Relaxed structures from a DFT study of the reaction Bi (adatom) + As (top layer) → Bi (top layer) + As (adatom) (incorporation of an adatom) on clean Si(001)-2×1, with its top layer of As

They can include metastable forms and reference structures, such as a clean host or a free molecule. Learned potentials proposed many of the starting structures, and made any amorphous part.

A slab (As16BiH32Si96, net moment 1 μB), relaxed in r2SCAN+rVV10 with the first 64 atoms held:
145
Lattice="15.3748 0 0 0 15.3748 0 0 0 25" pbc="T T F"
H 1.922 0.789 6
H 5.766 0.789 6
H 9.609 0.789 6
H 13.453 0.789 6
H 1.922 3.055 6
H 5.766 3.055 6
H 9.609 3.055 6
H 13.453 3.055 6
H 1.922 4.633 6
H 5.766 4.633 6
H 9.609 4.633 6
H 13.453 4.633 6
H 1.922 6.899 6
H 5.766 6.899 6
H 9.609 6.899 6
H 13.453 6.899 6
H 1.922 8.476 6
H 5.766 8.476 6
H 9.609 8.476 6
H 13.453 8.476 6
H 1.922 10.742 6
H 5.766 10.742 6
H 9.609 10.742 6
H 13.453 10.742 6
H 1.922 12.32 6
H 5.766 12.32 6
H 9.609 12.32 6
H 13.453 12.32 6
H 1.922 14.586 6
H 5.766 14.586 6
H 9.609 14.586 6
H 13.453 14.586 6
Si 1.922 1.922 6.968
Si 5.766 1.922 6.968
Si 9.609 1.922 6.968
Si 13.453 1.922 6.968
Si 1.922 5.766 6.968
Si 5.766 5.766 6.968
Si 9.609 5.766 6.968
Si 13.453 5.766 6.968
Si 1.922 9.609 6.968
Si 5.766 9.609 6.968
Si 9.609 9.609 6.968
Si 13.453 9.609 6.968
Si 1.922 13.453 6.968
Si 5.766 13.453 6.968
Si 9.609 13.453 6.968
Si 13.453 13.453 6.968
Si 0 1.922 8.327
Si 3.844 1.922 8.327
Si 7.687 1.922 8.327
Si 11.531 1.922 8.327
Si 0 5.766 8.327
Si 3.844 5.766 8.327
Si 7.687 5.766 8.327
Si 11.531 5.766 8.327
Si 0 9.609 8.327
Si 3.844 9.609 8.327
Si 7.687 9.609 8.327
Si 11.531 9.609 8.327
Si 0 13.453 8.327
Si 3.844 13.453 8.327
Si 7.687 13.453 8.327
Si 11.531 13.453 8.327
Si 3.888 0 9.684
Si 7.645 0 9.685
Si 11.573 0 9.686
Si 15.33 0 9.684
Si 3.878 3.838 9.672
Si 7.66 3.848 9.694
Si 11.558 3.848 9.694
Si 15.34 3.838 9.672
Si 3.885 7.687 9.681
Si 7.644 7.687 9.688
Si 11.574 7.687 9.688
Si 15.334 7.687 9.681
Si 3.878 11.537 9.671
Si 7.66 11.526 9.694
Si 11.559 11.526 9.694
Si 15.341 11.537 9.671
Si 1.922 0 10.932
Si 9.609 0 10.94
Si 1.922 3.843 10.931
Si 1.922 7.687 10.932
Si 9.609 7.687 10.945
Si 1.922 11.532 10.931
Si 9.609 3.888 10.992
Si 9.609 11.485 10.993
Si 5.754 3.825 11.121
Si 13.465 3.825 11.121
Si 5.759 7.687 11.146
Si 13.46 7.687 11.146
Si 5.753 11.551 11.12
Si 13.465 11.55 11.12
Si 5.767 0 11.154
Si 13.452 0 11.154
Si 1.921 1.922 12.227
Si 9.609 1.929 12.239
Si 1.921 5.765 12.228
Si 1.922 9.61 12.228
Si 9.609 13.444 12.239
Si 1.922 13.453 12.227
Si 9.609 5.825 12.323
Si 9.609 9.548 12.325
Si 5.738 5.731 12.523
Si 13.48 5.731 12.523
Si 5.735 9.645 12.52
Si 13.483 9.645 12.52
Si 5.763 1.924 12.566
Si 13.455 1.924 12.566
Si 5.762 13.451 12.565
Si 13.456 13.451 12.565
Si 0.172 1.923 13.743
Si 3.671 1.923 13.743
Si 0.17 5.764 13.736
Si 3.674 5.763 13.736
Si 0.17 9.612 13.736
Si 3.673 9.611 13.736
Si 11.364 13.448 13.75
Si 0.172 13.452 13.743
Si 3.671 13.452 13.743
Si 7.854 1.927 13.75
Si 11.363 1.927 13.75
Si 7.769 5.767 13.757
Si 11.449 5.766 13.757
Si 7.765 9.607 13.755
Si 11.453 9.606 13.755
Si 7.854 13.448 13.75
As 0.643 0 15.169
As 3.199 0 15.168
As 8.331 0 15.176
As 10.887 0 15.175
As 0.643 3.846 15.168
As 3.2 3.845 15.167
As 8.328 3.857 15.178
As 10.889 3.857 15.177
As 0.634 7.687 15.16
As 3.209 7.687 15.159
As 7.396 7.689 15.168
As 11.822 7.688 15.168
As 0.643 11.53 15.168
As 3.199 11.529 15.167
As 8.328 11.516 15.176
As 10.889 11.516 15.175
Bi 9.609 7.782 16.751

A slab (As16BiH32Si96, net moment 1 μB), relaxed in r2SCAN+rVV10 with the first 64 atoms held:
145
Lattice="15.3748 0 0 0 15.3748 0 0 0 25" pbc="T T F"
H 1.922 0.789 6
H 5.766 0.789 6
H 9.609 0.789 6
H 13.453 0.789 6
H 1.922 3.055 6
H 5.766 3.055 6
H 9.609 3.055 6
H 13.453 3.055 6
H 1.922 4.633 6
H 5.766 4.633 6
H 9.609 4.633 6
H 13.453 4.633 6
H 1.922 6.899 6
H 5.766 6.899 6
H 9.609 6.899 6
H 13.453 6.899 6
H 1.922 8.476 6
H 5.766 8.476 6
H 9.609 8.476 6
H 13.453 8.476 6
H 1.922 10.742 6
H 5.766 10.742 6
H 9.609 10.742 6
H 13.453 10.742 6
H 1.922 12.32 6
H 5.766 12.32 6
H 9.609 12.32 6
H 13.453 12.32 6
H 1.922 14.586 6
H 5.766 14.586 6
H 9.609 14.586 6
H 13.453 14.586 6
Si 1.922 1.922 6.968
Si 5.766 1.922 6.968
Si 9.609 1.922 6.968
Si 13.453 1.922 6.968
Si 1.922 5.766 6.968
Si 5.766 5.766 6.968
Si 9.609 5.766 6.968
Si 13.453 5.766 6.968
Si 1.922 9.609 6.968
Si 5.766 9.609 6.968
Si 9.609 9.609 6.968
Si 13.453 9.609 6.968
Si 1.922 13.453 6.968
Si 5.766 13.453 6.968
Si 9.609 13.453 6.968
Si 13.453 13.453 6.968
Si 0 1.922 8.327
Si 3.844 1.922 8.327
Si 7.687 1.922 8.327
Si 11.531 1.922 8.327
Si 0 5.766 8.327
Si 3.844 5.766 8.327
Si 7.687 5.766 8.327
Si 11.531 5.766 8.327
Si 0 9.609 8.327
Si 3.844 9.609 8.327
Si 7.687 9.609 8.327
Si 11.531 9.609 8.327
Si 0 13.453 8.327
Si 3.844 13.453 8.327
Si 7.687 13.453 8.327
Si 11.531 13.453 8.327
Si 3.887 0 9.682
Si 7.644 0 9.682
Si 11.581 0 9.681
Si 15.334 0 9.684
Si 3.856 3.84 9.674
Si 7.671 3.84 9.675
Si 11.551 3.846 9.689
Si 15.357 3.847 9.692
Si 3.886 7.687 9.688
Si 7.644 7.687 9.683
Si 11.559 7.687 9.694
Si 15.336 7.687 9.687
Si 3.856 11.535 9.674
Si 7.671 11.534 9.675
Si 11.551 11.529 9.689
Si 15.357 11.528 9.692
Si 1.924 0 10.935
Si 9.615 0 10.923
Si 1.924 7.687 10.95
Si 1.929 3.894 11
Si 9.604 3.891 10.992
Si 9.592 7.688 10.963
Si 1.929 11.48 11
Si 9.604 11.484 10.993
Si 5.764 0 11.148
Si 5.762 3.783 11.061
Si 13.453 3.813 11.107
Si 5.771 7.687 11.143
Si 13.449 7.687 11.141
Si 5.762 11.592 11.061
Si 13.453 11.563 11.106
Si 13.457 0 11.153
Si 1.928 1.928 12.235
Si 9.616 1.924 12.225
Si 1.928 13.447 12.235
Si 9.617 13.451 12.225
Si 1.944 5.836 12.342
Si 9.577 5.823 12.343
Si 1.942 9.539 12.343
Si 9.579 9.552 12.344
Si 5.763 5.664 12.436
Si 5.764 9.711 12.436
Si 13.45 5.713 12.493
Si 13.45 9.663 12.491
Si 5.767 1.919 12.552
Si 13.46 1.922 12.565
Si 5.767 13.455 12.553
Si 13.459 13.453 12.565
Si 0.177 1.925 13.749
Si 3.683 1.927 13.745
Si 7.861 1.899 13.731
Si 11.366 1.92 13.742
Si 11.437 5.746 13.748
Si 11.44 9.628 13.748
Si 3.682 13.447 13.745
Si 0.177 13.45 13.749
Si 7.861 13.476 13.731
Si 11.366 13.455 13.742
Si 7.714 5.668 13.758
Si 0.085 5.753 13.752
Si 3.817 5.772 13.754
Si 0.083 9.621 13.752
Si 3.816 9.602 13.753
Si 7.715 9.707 13.758
As 0.655 0 15.175
As 3.208 0 15.173
As 8.331 0 15.164
As 10.886 0 15.173
As 8.321 3.789 15.17
As 10.887 3.835 15.171
As 0.654 3.851 15.175
As 3.221 3.857 15.165
As 0.189 7.689 15.208
As 4.211 7.687 15.198
As 11.302 7.688 15.193
As 0.654 11.525 15.174
As 3.22 11.517 15.165
As 10.887 11.539 15.171
As 8.321 11.586 15.17
Bi 7.077 7.688 15.474
As 13.43 7.614 16.426

A slab (As16BiH32Si96, net moment 1 μB), relaxed in r2SCAN+rVV10 with the first 64 atoms held:
145
Lattice="15.3748 0 0 0 15.3748 0 0 0 25" pbc="T T F"
H 1.922 0.789 6
H 5.766 0.789 6
H 9.609 0.789 6
H 13.453 0.789 6
H 1.922 3.055 6
H 5.766 3.055 6
H 9.609 3.055 6
H 13.453 3.055 6
H 1.922 4.633 6
H 5.766 4.633 6
H 9.609 4.633 6
H 13.453 4.633 6
H 1.922 6.899 6
H 5.766 6.899 6
H 9.609 6.899 6
H 13.453 6.899 6
H 1.922 8.476 6
H 5.766 8.476 6
H 9.609 8.476 6
H 13.453 8.476 6
H 1.922 10.742 6
H 5.766 10.742 6
H 9.609 10.742 6
H 13.453 10.742 6
H 1.922 12.32 6
H 5.766 12.32 6
H 9.609 12.32 6
H 13.453 12.32 6
H 1.922 14.586 6
H 5.766 14.586 6
H 9.609 14.586 6
H 13.453 14.586 6
Si 1.922 1.922 6.968
Si 5.766 1.922 6.968
Si 9.609 1.922 6.968
Si 13.453 1.922 6.968
Si 1.922 5.766 6.968
Si 5.766 5.766 6.968
Si 9.609 5.766 6.968
Si 13.453 5.766 6.968
Si 1.922 9.609 6.968
Si 5.766 9.609 6.968
Si 9.609 9.609 6.968
Si 13.453 9.609 6.968
Si 1.922 13.453 6.968
Si 5.766 13.453 6.968
Si 9.609 13.453 6.968
Si 13.453 13.453 6.968
Si 0 1.922 8.327
Si 3.844 1.922 8.327
Si 7.687 1.922 8.327
Si 11.531 1.922 8.327
Si 0 5.766 8.327
Si 3.844 5.766 8.327
Si 7.687 5.766 8.327
Si 11.531 5.766 8.327
Si 0 9.609 8.327
Si 3.844 9.609 8.327
Si 7.687 9.609 8.327
Si 11.531 9.609 8.327
Si 0 13.453 8.327
Si 3.844 13.453 8.327
Si 7.687 13.453 8.327
Si 11.531 13.453 8.327
Si 3.887 0 9.682
Si 7.646 0 9.683
Si 11.58 0 9.68
Si 15.333 0 9.683
Si 3.877 3.838 9.671
Si 7.659 3.848 9.693
Si 11.561 3.848 9.693
Si 15.338 3.839 9.674
Si 3.889 7.687 9.687
Si 7.644 7.688 9.69
Si 11.565 7.687 9.695
Si 15.332 7.687 9.682
Si 3.877 11.538 9.67
Si 7.66 11.526 9.694
Si 11.56 11.526 9.693
Si 15.34 11.536 9.672
Si 1.923 0 10.933
Si 9.616 -0.001 10.927
Si 1.921 3.842 10.931
Si 1.921 7.687 10.933
Si 1.922 11.533 10.931
Si 9.611 3.883 10.985
Si 9.598 7.687 10.963
Si 9.612 11.487 10.989
Si 5.765 0 11.148
Si 13.455 0.001 11.15
Si 5.752 3.823 11.118
Si 13.463 3.829 11.125
Si 13.455 7.688 11.148
Si 13.465 11.55 11.122
Si 5.752 11.553 11.117
Si 5.767 7.687 11.159
Si 1.924 1.922 12.229
Si 9.619 1.922 12.228
Si 1.918 5.764 12.228
Si 1.92 9.611 12.227
Si 9.619 13.45 12.229
Si 1.925 13.454 12.229
Si 9.597 5.81 12.326
Si 9.599 9.559 12.334
Si 5.742 5.721 12.529
Si 13.473 5.736 12.531
Si 13.481 9.644 12.524
Si 5.74 9.655 12.526
Si 5.766 1.919 12.561
Si 13.459 1.922 12.563
Si 5.767 13.455 12.561
Si 13.46 13.454 12.562
Si 0.173 1.922 13.744
Si 3.677 1.922 13.743
Si 7.863 1.894 13.736
Si 11.369 1.921 13.745
Si 0.167 5.763 13.74
Si 3.673 5.757 13.733
Si 0.17 9.614 13.74
Si 3.674 9.618 13.734
Si 0.173 13.454 13.743
Si 3.677 13.452 13.743
Si 7.864 13.476 13.737
Si 11.37 13.452 13.745
Si 7.771 5.666 13.769
Si 11.432 5.752 13.761
Si 11.446 9.623 13.758
Si 7.765 9.706 13.771
As 0.647 0.001 15.169
As 3.202 0 15.171
As 8.336 -0.002 15.168
As 10.892 -0.001 15.173
As 0.643 3.845 15.171
As 3.199 3.844 15.168
As 8.333 3.779 15.177
As 10.893 3.835 15.181
As 0.64 7.689 15.163
As 3.214 7.688 15.155
As 11.786 7.687 15.181
As 0.644 11.532 15.171
As 3.2 11.531 15.168
As 10.896 11.537 15.182
As 8.336 11.59 15.18
Bi 7.437 7.681 15.534
As 9.909 7.925 16.695

A slab (As16BiH32Si96, net moment 1 μB), relaxed in r2SCAN+rVV10 with the first 64 atoms held:
145
Lattice="15.3748 0 0 0 15.3748 0 0 0 25" pbc="T T F"
H 1.922 0.789 6
H 5.766 0.789 6
H 9.609 0.789 6
H 13.453 0.789 6
H 1.922 3.055 6
H 5.766 3.055 6
H 9.609 3.055 6
H 13.453 3.055 6
H 1.922 4.633 6
H 5.766 4.633 6
H 9.609 4.633 6
H 13.453 4.633 6
H 1.922 6.899 6
H 5.766 6.899 6
H 9.609 6.899 6
H 13.453 6.899 6
H 1.922 8.476 6
H 5.766 8.476 6
H 9.609 8.476 6
H 13.453 8.476 6
H 1.922 10.742 6
H 5.766 10.742 6
H 9.609 10.742 6
H 13.453 10.742 6
H 1.922 12.32 6
H 5.766 12.32 6
H 9.609 12.32 6
H 13.453 12.32 6
H 1.922 14.586 6
H 5.766 14.586 6
H 9.609 14.586 6
H 13.453 14.586 6
Si 1.922 1.922 6.968
Si 5.766 1.922 6.968
Si 9.609 1.922 6.968
Si 13.453 1.922 6.968
Si 1.922 5.766 6.968
Si 5.766 5.766 6.968
Si 9.609 5.766 6.968
Si 13.453 5.766 6.968
Si 1.922 9.609 6.968
Si 5.766 9.609 6.968
Si 9.609 9.609 6.968
Si 13.453 9.609 6.968
Si 1.922 13.453 6.968
Si 5.766 13.453 6.968
Si 9.609 13.453 6.968
Si 13.453 13.453 6.968
Si 0 1.922 8.327
Si 3.844 1.922 8.327
Si 7.687 1.922 8.327
Si 11.531 1.922 8.327
Si 0 5.766 8.327
Si 3.844 5.766 8.327
Si 7.687 5.766 8.327
Si 11.531 5.766 8.327
Si 0 9.609 8.327
Si 3.844 9.609 8.327
Si 7.687 9.609 8.327
Si 11.531 9.609 8.327
Si 0 13.453 8.327
Si 3.844 13.453 8.327
Si 7.687 13.453 8.327
Si 11.531 13.453 8.327
Si 11.546 0.003 9.671
Si 15.364 0.003 9.674
Si 3.885 3.842 9.682
Si 7.647 3.845 9.689
Si 11.572 3.845 9.684
Si 15.333 3.842 9.68
Si 3.866 7.692 9.7
Si 7.672 7.692 9.7
Si 11.536 7.682 9.682
Si 15.361 7.682 9.671
Si 3.877 11.533 9.683
Si 7.655 11.53 9.691
Si 11.567 11.531 9.679
Si 15.337 11.533 9.675
Si 3.856 15.372 9.69
Si 7.673 15.371 9.692
Si 1.921 3.843 10.933
Si 9.612 3.856 10.946
Si 1.915 11.532 10.947
Si 1.911 7.737 11
Si 9.612 7.737 11.026
Si 9.618 11.518 10.96
Si 1.912 15.321 11.006
Si 9.624 15.318 10.999
Si 5.761 0.039 11.097
Si 13.454 0.068 11.052
Si 5.76 3.84 11.15
Si 13.456 3.838 11.142
Si 13.453 7.615 11.053
Si 5.773 7.662 11.124
Si 5.76 11.536 11.131
Si 13.455 11.534 11.112
Si 1.919 1.916 12.234
Si 9.621 1.913 12.226
Si 1.916 5.77 12.233
Si 9.606 5.774 12.274
Si 1.882 9.682 12.339
Si 9.638 13.374 12.348
Si 13.461 9.516 12.392
Si 9.647 9.679 12.379
Si 1.894 13.375 12.35
Si 13.453 13.551 12.402
Si 13.458 5.751 12.545
Si 5.761 9.581 12.499
Si 5.759 13.516 12.475
Si 5.765 1.919 12.566
Si 13.456 1.922 12.55
Si 5.758 5.752 12.568
Si 0.164 1.917 13.742
Si 3.669 1.92 13.749
Si 7.868 1.892 13.736
Si 11.373 1.912 13.739
Si 0.161 5.768 13.74
Si 3.664 5.768 13.748
Si 0.001 9.612 13.742
Si 3.74 9.603 13.748
Si 11.53 13.446 13.743
Si 0.002 13.451 13.743
Si 3.761 13.474 13.749
Si 7.763 13.508 13.736
Si 7.831 5.678 13.772
Si 11.391 5.77 13.754
Si 11.56 9.603 13.753
Si 7.761 9.698 13.772
As 12.157 11.531 15.145
As 14.768 11.532 15.145
As 0.632 3.844 15.171
As 3.188 3.845 15.175
As 8.342 3.776 15.177
As 10.904 3.831 15.173
As 0.606 7.702 15.161
As 3.179 7.698 15.169
As 11.178 7.692 15.209
As 3.636 11.543 15.202
As 7.885 11.621 15.205
As 0.611 15.36 15.163
As 3.181 15.371 15.172
As 8.35 15.372 15.166
As 10.924 15.357 15.162
Bi 8.356 7.703 15.513
As 5.768 10.998 16.262

A slab (As16BiH32Si96, net moment 1 μB), relaxed in r2SCAN+rVV10 with the first 64 atoms held:
145
Lattice="15.3748 0 0 0 15.3748 0 0 0 25" pbc="T T F"
H 1.922 0.789 6
H 5.766 0.789 6
H 9.609 0.789 6
H 13.453 0.789 6
H 1.922 3.055 6
H 5.766 3.055 6
H 9.609 3.055 6
H 13.453 3.055 6
H 1.922 4.633 6
H 5.766 4.633 6
H 9.609 4.633 6
H 13.453 4.633 6
H 1.922 6.899 6
H 5.766 6.899 6
H 9.609 6.899 6
H 13.453 6.899 6
H 1.922 8.476 6
H 5.766 8.476 6
H 9.609 8.476 6
H 13.453 8.476 6
H 1.922 10.742 6
H 5.766 10.742 6
H 9.609 10.742 6
H 13.453 10.742 6
H 1.922 12.32 6
H 5.766 12.32 6
H 9.609 12.32 6
H 13.453 12.32 6
H 1.922 14.586 6
H 5.766 14.586 6
H 9.609 14.586 6
H 13.453 14.586 6
Si 1.922 1.922 6.968
Si 5.766 1.922 6.968
Si 9.609 1.922 6.968
Si 13.453 1.922 6.968
Si 1.922 5.766 6.968
Si 5.766 5.766 6.968
Si 9.609 5.766 6.968
Si 13.453 5.766 6.968
Si 1.922 9.609 6.968
Si 5.766 9.609 6.968
Si 9.609 9.609 6.968
Si 13.453 9.609 6.968
Si 1.922 13.453 6.968
Si 5.766 13.453 6.968
Si 9.609 13.453 6.968
Si 13.453 13.453 6.968
Si 0 1.922 8.327
Si 3.844 1.922 8.327
Si 7.687 1.922 8.327
Si 11.531 1.922 8.327
Si 0 5.766 8.327
Si 3.844 5.766 8.327
Si 7.687 5.766 8.327
Si 11.531 5.766 8.327
Si 0 9.609 8.327
Si 3.844 9.609 8.327
Si 7.687 9.609 8.327
Si 11.531 9.609 8.327
Si 0 13.453 8.327
Si 3.844 13.453 8.327
Si 7.687 13.453 8.327
Si 11.531 13.453 8.327
Si 11.55 0.005 9.691
Si 15.356 0.004 9.692
Si 3.879 3.842 9.674
Si 7.653 3.845 9.68
Si 11.567 3.844 9.688
Si 15.339 3.842 9.684
Si 3.861 7.691 9.681
Si 7.678 7.691 9.68
Si 11.538 7.683 9.704
Si 15.359 7.684 9.693
Si 3.884 11.533 9.68
Si 7.649 11.53 9.687
Si 11.574 11.531 9.687
Si 15.332 11.533 9.683
Si 3.853 15.369 9.668
Si 7.674 15.37 9.67
Si 1.927 3.841 10.947
Si 1.922 11.529 10.933
Si 9.612 11.519 10.946
Si 1.931 0.046 10.998
Si 9.601 0.054 10.995
Si 9.607 3.855 10.958
Si 1.932 7.63 11.006
Si 9.59 7.632 11.032
Si 5.761 15.301 11.044
Si 5.76 3.837 11.111
Si 13.456 3.84 11.134
Si 13.454 7.726 11.105
Si 5.773 7.755 11.068
Si 5.761 11.538 11.141
Si 13.453 15.35 11.108
Si 13.457 11.539 11.152
Si 1.926 9.601 12.232
Si 1.926 13.456 12.234
Si 9.612 13.463 12.227
Si 1.953 1.988 12.336
Si 9.57 1.997 12.339
Si 9.601 9.6 12.273
Si 5.756 1.814 12.393
Si 1.948 5.683 12.35
Si 9.58 5.686 12.387
Si 5.763 5.846 12.404
Si 13.45 1.874 12.498
Si 13.462 5.816 12.474
Si 5.765 13.455 12.549
Si 5.761 9.63 12.551
Si 13.46 9.621 12.562
Si 13.456 13.461 12.568
Si 0.097 1.908 13.749
Si 3.835 1.909 13.735
Si 7.678 1.897 13.733
Si 11.429 1.916 13.749
Si 3.84 5.75 13.741
Si 0.177 9.61 13.747
Si 3.68 9.606 13.74
Si 0.176 13.459 13.75
Si 3.682 13.456 13.742
Si 7.855 13.493 13.732
Si 11.359 13.469 13.748
Si 7.66 5.663 13.766
Si 0.082 5.781 13.751
Si 11.479 5.792 13.76
Si 11.381 9.613 13.761
Si 7.823 9.703 13.763
As 4.433 3.82 15.142
As 0.662 0.009 15.175
As 3.232 0.01 15.163
As 8.297 0.022 15.161
As 10.869 0.018 15.175
As 0.212 3.848 15.197
As 7.042 3.77 15.152
As 11.341 3.855 15.202
As 0.665 7.684 15.168
As 3.238 7.667 15.156
As 11.129 7.694 15.217
As 0.654 11.533 15.175
As 3.209 11.53 15.171
As 8.323 11.605 15.175
As 10.884 11.55 15.178
Bi 8.308 7.667 15.499
As 13.462 3.301 16.285

A slab (As16BiH32Si96, net moment 1 μB), relaxed in r2SCAN+rVV10 with the first 64 atoms held:
145
Lattice="15.3748 0 0 0 15.3748 0 0 0 25" pbc="T T F"
H 1.922 0.789 6
H 5.766 0.789 6
H 9.609 0.789 6
H 13.453 0.789 6
H 1.922 3.055 6
H 5.766 3.055 6
H 9.609 3.055 6
H 13.453 3.055 6
H 1.922 4.633 6
H 5.766 4.633 6
H 9.609 4.633 6
H 13.453 4.633 6
H 1.922 6.899 6
H 5.766 6.899 6
H 9.609 6.899 6
H 13.453 6.899 6
H 1.922 8.476 6
H 5.766 8.476 6
H 9.609 8.476 6
H 13.453 8.476 6
H 1.922 10.742 6
H 5.766 10.742 6
H 9.609 10.742 6
H 13.453 10.742 6
H 1.922 12.32 6
H 5.766 12.32 6
H 9.609 12.32 6
H 13.453 12.32 6
H 1.922 14.586 6
H 5.766 14.586 6
H 9.609 14.586 6
H 13.453 14.586 6
Si 1.922 1.922 6.968
Si 5.766 1.922 6.968
Si 9.609 1.922 6.968
Si 13.453 1.922 6.968
Si 1.922 5.766 6.968
Si 5.766 5.766 6.968
Si 9.609 5.766 6.968
Si 13.453 5.766 6.968
Si 1.922 9.609 6.968
Si 5.766 9.609 6.968
Si 9.609 9.609 6.968
Si 13.453 9.609 6.968
Si 1.922 13.453 6.968
Si 5.766 13.453 6.968
Si 9.609 13.453 6.968
Si 13.453 13.453 6.968
Si 0 1.922 8.327
Si 3.844 1.922 8.327
Si 7.687 1.922 8.327
Si 11.531 1.922 8.327
Si 0 5.766 8.327
Si 3.844 5.766 8.327
Si 7.687 5.766 8.327
Si 11.531 5.766 8.327
Si 0 9.609 8.327
Si 3.844 9.609 8.327
Si 7.687 9.609 8.327
Si 11.531 9.609 8.327
Si 0 13.453 8.327
Si 3.844 13.453 8.327
Si 7.687 13.453 8.327
Si 11.531 13.453 8.327
Si 3.886 0.001 9.675
Si 7.649 0 9.675
Si 11.575 0.001 9.676
Si 15.318 0.002 9.67
Si 3.886 3.841 9.677
Si 7.686 3.832 9.66
Si 11.588 3.844 9.681
Si 15.36 3.852 9.695
Si 3.892 7.689 9.697
Si 7.634 7.689 9.7
Si 11.564 7.688 9.695
Si 15.343 7.688 9.701
Si 3.871 11.531 9.685
Si 7.629 11.526 9.693
Si 11.554 11.533 9.679
Si 15.323 11.533 9.68
Si 1.909 0.02 10.901
Si 9.632 3.851 10.941
Si 1.907 11.537 10.942
Si 9.595 11.512 10.946
Si 9.614 15.37 10.922
Si 1.947 3.897 10.975
Si 1.939 7.708 10.97
Si 9.595 7.685 10.958
Si 13.447 0.009 11.144
Si 5.804 3.775 11.071
Si 13.469 3.848 11.142
Si 13.434 11.552 11.129
Si 5.77 15.36 11.131
Si 5.756 7.666 11.19
Si 13.451 7.696 11.157
Si 5.736 11.511 11.16
Si 1.915 1.934 12.207
Si 9.621 1.915 12.217
Si 9.605 13.45 12.22
Si 1.901 13.484 12.203
Si 1.983 5.82 12.324
Si 9.629 5.764 12.264
Si 1.878 9.63 12.275
Si 9.569 9.601 12.273
Si 5.776 1.897 12.545
Si 5.823 5.643 12.477
Si 13.403 9.649 12.542
Si 13.454 1.928 12.559
Si 13.472 5.76 12.562
Si 5.701 9.609 12.623
Si 5.761 13.454 12.551
Si 13.439 13.466 12.557
Si 0.171 1.935 13.73
Si 3.671 1.878 13.708
Si 7.868 1.883 13.726
Si 11.366 1.916 13.739
Si 3.836 5.549 13.74
Si 7.845 5.639 13.738
Si 0.082 9.663 13.745
Si 0.156 13.488 13.728
Si 3.66 13.543 13.7
Si 7.853 13.479 13.731
Si 11.351 13.452 13.74
Si 0.176 5.781 13.77
Si 11.398 5.772 13.764
Si 11.346 9.602 13.76
Si 7.794 9.698 13.774
Si 3.59 9.779 13.841
As 0.64 0.024 15.164
As 3.2 0.021 15.155
As 3.207 3.724 15.168
As 0.651 3.834 15.175
As 8.341 3.763 15.167
As 10.903 3.828 15.173
As 0.323 7.748 15.205
As 11.121 7.687 15.22
As 10.875 11.54 15.176
As 0.606 11.595 15.174
As 8.313 11.598 15.176
As 3.173 11.723 15.169
As 8.329 15.37 15.163
As 10.888 15.371 15.169
As 4.545 7.076 15.366
Bi 8.284 7.658 15.492
As 2.66 8.501 15.724
